First-principles data

Within PBEsol, a neutral C interstitial in Y6Rh5Ga [C2/m] (24-atom cell, from the pure elements) is found to have a formation energy of 0.81 eV.